amorphous MoO₃ with 4.1 × 10¹⁴ OH/cm² (model of Mo native oxide), reaction O-H* + MoO2Cl2 → O-MoO2Cl* + HCl at a full inhibitor layer of pyridine (bound by pyridine → C5H4N* + H*; 2.0 per nm²), less one molecule per cell,, 10 Pa gas pressure, 1.46 nm² cell by transition-state theory on optB88-vdW//r2SCAN+rVV10 (remark: not checked against measurements; a structure isn't fully relaxed; one patch of a glass that a learned potential made; with estimated vibrations) → Arrhenius-form activation energy for release of the gaseous product from the surface at 400 °C 0.56 eV, log10 of the desorption rate constant of the gaseous product in s⁻¹ at 400 °C 12.6
amorphous SiO₂ with 4.1 OH/nm², reaction O-H* + HfCl4 → O-HfCl3* + HCl at a full inhibitor layer of benzoic acid (bound by PhCOOH + OH* → C7H5O2* + H2O; 3.4 per nm²), less one molecule per cell,, 10 Pa gas pressure, 1.45 nm² cell by transition-state theory on HSE06-D3(BJ)//r2SCAN+rVV10 (remark: not checked against measurements; one patch of a glass that a learned potential made; the slab has a lower form; with estimated vibrations) → Arrhenius Ea of the reaction from the adsorbed state at 250 °C 1.15 eV, base-10 logarithm of the unimolecular rate constant from the adsorbed state in s⁻¹ at 250 °C 2.1, common logarithm of the rate coefficient for the reverse process (per second) at 250 °C 12.2, base-10 logarithm of the reactive sticking coefficient, 250 °C -1.0
bare Ru(10-10), inhibitor layer of butanethiol (bound by BuSH → C4H9S* + ½ H2), 0.92 nm² cell, 1.1 molecules per nm² by r2SCAN+rVV10 (remark: its electronic state is in doubt) → electronic work function (eWF) 4.05 eV
Mo(110) (clean surface), H2 adsorbed on a full inhibitor layer of trimethoxy(propyl)silane (bound by Si(nPr)(OMe)3 → SiC5H13O2* + CH2O* + ½ H2; 2.0 per nm²), 1.54 nm² of surface per supercell by RPBE//r2SCAN+rVV10 (remark: r2SCAN+rVV10 missed its lab check on layers' densities and losses) → adsorption energy of the intact molecule, negative when bound 0.03 eV
β-Si3N4(0001) with 6.0 OH and 6.0 NH per nm², carrying the product of O-H* + Mo(MeCp)(CO)2(NO) → O-Mo(CO)2(NO)* + MeCpH, reaction Mo(CO)2(NO)* + H2 → Mo(CO)(NO)(H2)* + CO, 1.50 nm² cell by r2SCAN+rVV10 (remark: the precursor's own reaction is doubtful; the slab has a lower form) → d_Mo-H (new bond, product state) 1.79 Å
bare W-terminated (0001) WC, bis(cyclopentadienyl)ruthenium adsorbed, 10 Pa gas pressure, 0.88 nm² cell by transition-state theory on r2SCAN+rVV10 (remark: not checked against measurements; a lower, reacted state exists; the adsorbed molecule has a nearly broken bond) → log10(θ) at adsorption-desorption equilibrium for the intact molecule, 250 °C, reactions ignored 0.0
amorphous Al₂O₃ with 7.2 OH/nm², reaction Si3H8 → SiH(SiH3)2* + H* (with one of the surface's OH pulled off it and onto the Si in the product's settled form, so that the unit has no bond to the surface), 1.11 nm² of surface per supercell by rev-vdW-DF2//r2SCAN+rVV10 (remark: r2SCAN+rVV10 missed its lab check on barriers; a higher saddle may lie on the way; one patch of a glass that a learned potential made; the slab has a lower form) → ETS − E(separated reactants) 0.71 eV
Cu(111) (clean surface), reaction Hf(NMe2)4 → Hf(NMe2)3* + NMe2* (Hf(NMe2)4 = tetrakis(dimethylamido)hafnium) at a full inhibitor layer of butyltrihydroxysilane (bound by Si(nBu)(OH)3 → SiC4H11O3* + ½ H2; 5.4 per nm²), less one molecule per cell,, 10 Pa gas pressure, 1.48 nm² cell by transition-state theory on optB88-vdW//r2SCAN+rVV10 (remark: not checked against measurements; a surface atom is drawn up, over an unknown barrier; from a constrained structure, not a true saddle; the final products' energy is unknown; the inhibitors move aside, over an unknown barrier; the reference layer relaxed to a lower form; with estimated vibrations) → log10 of the site-normalised net rate (s⁻¹) at 150 °C, parallel reactions not considered -40.4, log10 of the site-normalised net rate (s⁻¹) at 250 °C, parallel reactions not considered -33.7, log10 of the site-normalised net rate (s⁻¹) at 350 °C, parallel reactions not considered -29.2
Pt(111) (clean surface), reaction C4H10O3P* + H2O → BuPO3H2 + OH* at a full inhibitor layer of butylphosphonic acid (bound by BuPO3H2 → PC4H10O3* + ½ H2; 4.8 per nm²), 1.67 nm² of surface per supercell by r2SCAN+rVV10 (remark: this method missed its lab check on layers' densities and losses; other bonds change too) → energy of the separated products relative to the separated reactants 2.48 eV, byproduct desorption energy, E_des 1.80 eV
bare TiN(100), reaction Si2Cl6 → Si(SiCl3)Cl2* + Cl* at a full inhibitor layer of aniline (bound by aniline → C6H6N* + ½ H2; 4.5 per nm²), less one molecule per cell,, 1.78 nm² cell by optB88-vdW//r2SCAN+rVV10 (remark: not checked against measurements; from a constrained structure, not a true saddle; the top may be a constrained point on the way into the layer) → ETS − E(separated reactants) -0.14 eV, ΔE‡ shift of the TS level by the inhibitor (inhibited − uninhibited, best site on each) 2.72 eV
hydroxylated (1̄11) surface of monoclinic ZrO₂, with 4.5 bridging OH groups per nm², reaction Mo(cht)(CO)3 → Mo(cht)(CO)2* + CO (Mo(cht)(CO)3 = tricarbonyl(cycloheptatriene)molybdenum), 1.33 nm² of surface per supercell by optB88-vdW//r2SCAN+rVV10 (remark: r2SCAN+rVV10 missed its lab check on barriers; a lower, reacted state exists; includes a rearrangement of the surface; the saddle may be that of another motion) → reaction barrier from the adsorbed state 1.88 eV
hydroxylated rutile SnO2(110), with 4.7 terminal OH and 4.7 bridging OH per nm², MoO2Cl2 adsorbed, 1.29 nm² cell, gas at 10 Pa by transition-state theory on ωB97M-V//r2SCAN+rVV10 (remark: not checked against measurements; sensitive to the slab's thickness) → log10(θ) at adsorption-desorption equilibrium for the intact molecule, 250 °C, reactions ignored -3.9
W(110) (clean surface), tricarbonyl(cycloheptatriene)molybdenum adsorbed on a full inhibitor layer of ethanol (bound by EtOH → C2H5O* + ½ H2; 6.7 per nm²), less one molecule per cell,, 1.48 nm² of surface per supercell by r2SCAN+rVV10 (remark: not checked against measurements; it binds more strongly between the inhibitors; the reference layer relaxed to a lower form) → adsorption energy of the intact molecule, negative when bound -0.53 eV
non-crystalline HfO₂ with an areal fluorine density of 6.7 atoms nm⁻², reaction [C4H9S]* + MoO2Cl2 → Cl* + [C4H9S]MoO2Cl at a full inhibitor layer of butanethiol (bound by BuSH + F* → C4H9S* + HF; 4.2 per nm²), less one molecule per cell,, 10 Pa gas pressure, 1.19 nm² cell by transition-state theory on HSE06-D3(BJ)//r2SCAN+rVV10 (remark: not checked against measurements; from a constrained structure, not a true saddle; one patch of a glass that a learned potential made; other bonds change too; the slab has a lower form; the true top may be higher; with estimated vibrations) → log10 of the site-normalised net rate (s⁻¹) at 250 °C, parallel reactions not considered 2.0, log10 of the site-normalised net rate (s⁻¹) at 400 °C, parallel reactions not considered 1.8, log10 of the site-normalised net rate (s⁻¹) at 550 °C, parallel reactions not considered 1.4
Rh(111) (clean surface), reaction MoCl5 → MoCl4* + Cl* at a full inhibitor layer of (dimethylamino)trimethylsilane (bound by SiMe3(NMe2) → SiC5H14N* + ½ H2; 2.0 per nm²), less one molecule per cell,, 10 Pa gas pressure, 0.99 nm² cell by transition-state theory on r2SCAN+rVV10 (remark: not checked against measurements; r2SCAN+rVV10's magnetism here may be an artefact; with estimated vibrations) → log10 of the site-normalised net rate (s⁻¹) at 250 °C, parallel reactions not considered 4.1, log10 of the site-normalised net rate (s⁻¹) at 400 °C, parallel reactions not considered 4.1, log10 of the site-normalised net rate (s⁻¹) at 550 °C, parallel reactions not considered 4.0
Cu₂O(100) with a bridging OH density of 5.6 nm⁻², as a model of the native oxide on Cu, reaction O-H* + MoO2(acac)2 → O-MoO2(acac)* + Hacac (MoO2(acac)2 = bis(acetylacetonato)dioxomolybdenum), 10 Pa gas pressure, 1.43 nm² cell by transition-state theory on optB88-vdW//r2SCAN+rVV10 (remark: r2SCAN+rVV10 missed its lab check on sticking probabilities; a lower path may exist; a structure isn't fully relaxed; crowded by its periodic images; the saddle covers only part of the step) → log10 of the site-normalised net rate (s⁻¹) at 150 °C, parallel reactions not considered 4.1, log10 of the site-normalised net rate (s⁻¹) at 250 °C, parallel reactions not considered 4.0, log10 of the site-normalised net rate (s⁻¹) at 350 °C, parallel reactions not considered 3.2, log10 of the site-normalised net rate (s⁻¹) at 450 °C, parallel reactions not considered 2.3